Rb2KIrBr6 (space group Fm-3m) by PET-OMAD-S (machine-learned potential) → heat of formation -1.24 eV per atom
Ga4NSbPAs (space group I-4) by DFT-HSE06 → heat of formation -0.25 eV per atom
Be3Cd5S8 (space group R3m) by DFT-r2SCAN → heat of formation -0.84 eV per atom
Ba2Ca2O2SeTe (space group P3m1) by DFT-PBEsol → heat of formation -2.20 eV per atom
Co2PtNiAl2 (space group P4mm) by BEEF-vdW → heat of formation -0.41 eV per atom
TaVAl (space group Imma) by optPBE-vdW → heat of formation -0.20 eV per atom
RuPtGaAl (space group F-43m) by MACE-MPA-0 (machine-learned potential) → heat of formation -0.67 eV per atom
Hf2SiP3 (space group P-4m2) by DFT (LDA) (remark: doubtful: it includes the strain energy of another functional's geometry) → heat of formation -0.99 eV per atom